Calculated properties

compound, space group, system, theory, remark, result
AgAuO, Cmme, "neutral Au-on-Ag antisite, 24-atom cell, from the pure elements", r²SCAN, -, E_form 0.43 eV
YScSiO5, C2, "neutral point defect Va_O (site 2 of 10), simulation box of 32 atoms", r²SCAN, -, calculated largest spacing between adjacent energy levels near the Fermi level 3.571 eV; calculated energy gap between occupied and unoccupied states 1.443 eV
ZrCuSiP, P4/nmm, "neutral point defect Va_P, 32-atom cell, chemical potentials of the pure elements", PBEsol, -, E_form 2.50 eV
Sn8Se7S, Cm, -, HSE06, -, calculated energy band gap 1.04 eV
GeSc2SeTe3(1 0 0) slab, Imm2, 8.7 Å slab, MACE-MPA-0 (machine-learned potential), -, surface energy γ 0.19 J/m2
wurtzite InN(11-20) slab, P63mc, 8.8 Å slab, PBEsol, -, surface energy γ 1.46 J/m2
zinc-blende GaN, F-43m, "As substituting for N, 1 in 27", PET-OMAD-S (machine-learned potential), -, substitutional energy 3.37 eV
PtRu2GaAl2(1 0 0) slab, Cmmm, 6.4 Å slab, PBEsol, -, DOS(EF) 0.695 states/eV per atom
NaC, Immm, -, HSE06@PBE, -, calculated energy band gap 4.72 eV
Al6P2AsSb3, Pmm2, "point defect Cd_Al (site 5 of 6), on 1 of 24 sublattice sites", r2SCAN+D3(BJ), doubtful: it includes the strain energy of another functional's geometry, substitutional energy 0.95 eV
LiMgH3, R3c, "neutral Li-on-Mg antisite, 70-atom cell, from the pure elements", r²SCAN, doubtful: it includes the strain energy of another functional's geometry, E_form 2.65 eV
NiAs-type ScTe(10-10) slab, P63/mmc, 3.5 Å slab, PBEsol, -, WF 3.77 eV
NaCrSe2, R-3m, -, LAK, -, calculated largest spacing between adjacent energy levels near the Fermi level 1.311 eV; calculated energy gap between occupied and unoccupied states 1.311 eV
MnCoF4, Cmm2, "neutral point defect Va_Co, simulation box of 24 atoms", PBE, -, average displacement of first-nearest-neighbor atoms away from the defect site 0.255 Å; largest displacement magnitude among host-lattice atoms 0.348 Å
MnCo3(1 1 1) slab, Pm-3m, 5.9 Å slab, vdW-DF-C09, doubtful, WF 5.03 eV
NbWS3Se, P3m1, -, PBE+D3(BJ), -, VRH shear modulus G 36.66 GPa; Young's modulus (Voigt–Reuss–Hill average) 91.25 GPa; C11 202.6 GPa; C12 52.36 GPa; C13 9.61 GPa; C33 71.48 GPa
3R-MoSSe, R3m, "sheet, 4 layers", LDA, doubtful, ionization potential (IP) 6.01 eV
alpha-cristobalite SiO2, P41212, "neutral O vacancy, 24-atom cell, Si-rich", PBEsol, -, E_form 0.88 eV
TiInO3, R3c, -, PW91, doubtful: it includes the strain energy of another functional's geometry, "energy of mixing ΔE_mix (reference states: In2O3 and Ti2O3, both in space group R-3c) 88.98 meV per atom"
ordered MgSn0.5Si0.5O3, R3, -, PBEsol, -, K0 168 GPa
Ca3MgTe8, R-3, -, PBE0@PBE, -, calculated energy band gap 3.12 eV
NaCl-type AgCl, -, "neutral point defect Va_Cl, 32-atom simulation cell, Ag-rich chemical potentials", LDA, -, E_form 0.54 eV
cuprite-type Ag2O, Pn-3m, "neutral O vacancy, 48-atom cell, O-rich", MACE-MPA-0 (machine-learned potential), -, E_form 1.11 eV
Rh2Ni3Al10, P4/mmm, "neutral point defect Ni_Rh, simulation box of 30 atoms", PW91, -, mean density of states in a window of roughly ±0.4 eV centred on EF 0.440 states/eV per atom